Calculated properties

Compound  Space group  Functional  Remark  Result
ordered Sn0.125Ge0.625Si0.25  Cm  DFT-PBE  -  cell volume per atom 24.2 Å^3/atom
cubic Laves phase Pd2Ca  -  DFT-PBE  -  D(E) averaged from about 0.2 eV below to about 0.2 eV above EF 0.557 states/eV per atom
Sn5Ge7  P3  DFT-PBEsol  doubtful: it includes the strain energy of another functional's geometry  formation enthalpy 0.07 eV per atom
HfSi6C7  R3m  B3LYP  -  calculated band-gap energy 2.16 eV